Calculated properties

Compound  Symmetry  Case  Method  Result
GaBaSi  P-6m2, hexagonal  on the lattice of BaCuSi  PBEsol  ρλ perpendicular to the c-axis 15.52 10⁻¹⁶ Ω m²; product of resistivity and electron mean free path along the c direction 45.13 10⁻¹⁶ Ω m²
Ti2AlN  R-3m  -  r2SCAN  ρλ perpendicular to the c-axis 14.97 10⁻¹⁶ Ω m²; product of resistivity and electron mean free path along the c direction 14.82 10⁻¹⁶ Ω m²; relative energy E_rel (reference: P63/mmc structure) 67.71 meV atom⁻¹
NbZrGe2Sb2  P4mm, tetragonal  -  PBEsol  ρλ perpendicular to the c-axis 20.71 10⁻¹⁶ Ω m²; product of resistivity and electron mean free path along the c direction 80.22 10⁻¹⁶ Ω m²; Poisson's ratio (Hill) 0.209; longitudinal acoustic velocity (polycrystalline average) 5.436 km s⁻¹; polycrystalline shear wave velocity 3.296 km s⁻¹; Debye temperature Θ_D from the average sound velocity 402.3 K
Al2NiMo  Fm-3m, cubic  +2% biaxial strain in the (001) plane  r2SCAN  ρλ perpendicular to the c-axis 7.123 10⁻¹⁶ Ω m²; product of resistivity and electron mean free path along the c direction 7.197 10⁻¹⁶ Ω m²; avg. in-plane stress (+ = tension) 4.261 GPa
Sn2Ru2LaCa  P4mm, tetragonal  -  PBEsol  ρλ perpendicular to the c-axis 22.21 10⁻¹⁶ Ω m²; product of resistivity and electron mean free path along the c direction 30.79 10⁻¹⁶ Ω m²; Poisson's ratio (Hill) 0.300; longitudinal acoustic velocity (polycrystalline average) 3.987 km s⁻¹; polycrystalline shear wave velocity 2.132 km s⁻¹; Debye temperature Θ_D from the average sound velocity 246.6 K
AlZnPdRh  P4mm, tetragonal  on the lattice of RhPdZnGa  r2SCAN  ρλ perpendicular to the c-axis 11.96 10⁻¹⁶ Ω m²; product of resistivity and electron mean free path along the c direction 21.54 10⁻¹⁶ Ω m²
α-titanium  -  -1% uniaxial strain along [0001]  PBEsol  ρλ perpendicular to the c-axis 11.89 10⁻¹⁶ Ω m²; product of resistivity and electron mean free path along the c direction 9.977 10⁻¹⁶ Ω m²; E(ε) − E(0) 0.539 meV atom⁻¹; σ (uniaxial, tension positive) -1.419 GPa
IrLaGe  P4/nmm, tetragonal  -  PBEsol  ρλ perpendicular to the c-axis 36.18 10⁻¹⁶ Ω m²; product of resistivity and electron mean free path along the c direction 27.64 10⁻¹⁶ Ω m²; Poisson's ratio (Hill) 0.272; longitudinal acoustic velocity (polycrystalline average) 3.588 km s⁻¹; polycrystalline shear wave velocity 2.008 km s⁻¹; Debye temperature Θ_D from the average sound velocity 240.1 K
cubic rhenium trioxide  -  +0.5% uniaxial strain along [111]  r²SCAN+D3(BJ)-ATM  ρλ perpendicular to the c-axis 13.09 10⁻¹⁶ Ω m²; product of resistivity and electron mean free path along the c direction 12.82 10⁻¹⁶ Ω m²; E(ε) − E(0) 0.211 meV atom⁻¹; σ (uniaxial, tension positive) 1.022 GPa
CuTiZr  P4/mmm, tetragonal  -  PBEsol  ρλ perpendicular to the c-axis 15.16 10⁻¹⁶ Ω m²; product of resistivity and electron mean free path along the c direction 28.53 10⁻¹⁶ Ω m²; Poisson's ratio (Hill) 0.319; longitudinal acoustic velocity (polycrystalline average) 5.388 km s⁻¹; polycrystalline shear wave velocity 2.776 km s⁻¹; Debye temperature Θ_D from the average sound velocity 361.7 K
Ga3AgRh2  P4/mmm, tetragonal  -  PBEsol  ρλ perpendicular to the c-axis 18.75 10⁻¹⁶ Ω m²; product of resistivity and electron mean free path along the c direction 14.25 10⁻¹⁶ Ω m²; Poisson's ratio (Hill) 0.383; longitudinal acoustic velocity (polycrystalline average) 4.455 km s⁻¹; polycrystalline shear wave velocity 1.943 km s⁻¹; Debye temperature Θ_D from the average sound velocity 268.2 K
AgCuAl2  I4/mmm  on the lattice of AgCuZn2  r2SCAN  ρλ perpendicular to the c-axis 8.610 10⁻¹⁶ Ω m²; product of resistivity and electron mean free path along the c direction 7.614 10⁻¹⁶ Ω m²
Pd  Fm-3m  +0.8% uniaxial strain along [111]  optB88-vdW  ρλ perpendicular to the c-axis 4.271 10⁻¹⁶ Ω m²; product of resistivity and electron mean free path along the c direction 4.656 10⁻¹⁶ Ω m²; E(ε) − E(0) 0.489 meV atom⁻¹; σ (uniaxial, tension positive) 1.305 GPa
Ba2Zn2SiAl  P-6m2, hexagonal  -  PBEsol  ρλ perpendicular to the c-axis 16.71 10⁻¹⁶ Ω m²; Poisson's ratio (Hill) 0.281; longitudinal acoustic velocity (polycrystalline average) 3.877 km s⁻¹; polycrystalline shear wave velocity 2.141 km s⁻¹; Debye temperature Θ_D from the average sound velocity 236.2 K
Hf2WN3  I4/mmm  -  PBEsol  ρλ perpendicular to the c-axis 4.974 10⁻¹⁶ Ω m²; product of resistivity and electron mean free path along the c direction 21.58 10⁻¹⁶ Ω m²; Poisson's ratio (Hill) 0.328; longitudinal acoustic velocity (polycrystalline average) 5.551 km s⁻¹; polycrystalline shear wave velocity 2.808 km s⁻¹; Debye temperature Θ_D from the average sound velocity 422.1 K
ZrHfCO  R3m, rhombohedral  -  PBEsol  ρλ perpendicular to the c-axis 39.42 10⁻¹⁶ Ω m²; product of resistivity and electron mean free path along the c direction 79.15 10⁻¹⁶ Ω m²; Poisson's ratio (Hill) 0.256; longitudinal acoustic velocity (polycrystalline average) 6.172 km s⁻¹; polycrystalline shear wave velocity 3.537 km s⁻¹; Debye temperature Θ_D from the average sound velocity 506.7 K
Zr2PdN  R3m  -  r2SCAN  ρλ perpendicular to the c-axis 12.22 10⁻¹⁶ Ω m²; product of resistivity and electron mean free path along the c direction 45.70 10⁻¹⁶ Ω m²
TiZr3  P4/mmm  on the lattice of TiTa3  PBEsol  ρλ perpendicular to the c-axis 6.116 10⁻¹⁶ Ω m²; product of resistivity and electron mean free path along the c direction 5.723 10⁻¹⁶ Ω m²
Co2CaSiGe  I4mm, tetragonal  -  PBEsol  ρλ perpendicular to the c-axis 18.27 10⁻¹⁶ Ω m²; product of resistivity and electron mean free path along the c direction 12.88 10⁻¹⁶ Ω m²; Poisson's ratio (Hill) 0.228; longitudinal acoustic velocity (polycrystalline average) 6.193 km s⁻¹; polycrystalline shear wave velocity 3.677 km s⁻¹; Debye temperature Θ_D from the average sound velocity 491.0 K
WVZr  P4/nmm, tetragonal  -  PBEsol  ρλ perpendicular to the c-axis 6.481 10⁻¹⁶ Ω m²; product of resistivity and electron mean free path along the c direction 11.74 10⁻¹⁶ Ω m²; Poisson's ratio (Hill) 0.396; longitudinal acoustic velocity (polycrystalline average) 4.336 km s⁻¹; polycrystalline shear wave velocity 1.802 km s⁻¹; Debye temperature Θ_D from the average sound velocity 237.6 K
V2O  P-3m1, trigonal  -  r2SCAN  ρλ perpendicular to the c-axis 8.791 10⁻¹⁶ Ω m²; product of resistivity and electron mean free path along the c direction 37.85 10⁻¹⁶ Ω m²
AgNiTe  P4/nmm, tetragonal  -  PBEsol  ρλ perpendicular to the c-axis 12.55 10⁻¹⁶ Ω m²; product of resistivity and electron mean free path along the c direction 15.26 10⁻¹⁶ Ω m²; Poisson's ratio (Hill) 0.400; longitudinal acoustic velocity (polycrystalline average) 3.714 km s⁻¹; polycrystalline shear wave velocity 1.518 km s⁻¹; Debye temperature Θ_D from the average sound velocity 195.4 K
NbS  P-6m2  -  r2SCAN  ρλ perpendicular to the c-axis 9.797 10⁻¹⁶ Ω m²; product of resistivity and electron mean free path along the c direction 6.412 10⁻¹⁶ Ω m²; total energy with respect to the NiAs structure type 1.72 meV atom⁻¹
Zr3C2N  P-3m1, trigonal  -  PBEsol  ρλ perpendicular to the c-axis 13.37 10⁻¹⁶ Ω m²; product of resistivity and electron mean free path along the c direction 22.75 10⁻¹⁶ Ω m²; Poisson's ratio (Hill) 0.202; longitudinal acoustic velocity (polycrystalline average) 8.414 km s⁻¹; polycrystalline shear wave velocity 5.144 km s⁻¹; Debye temperature Θ_D from the average sound velocity 729.6 K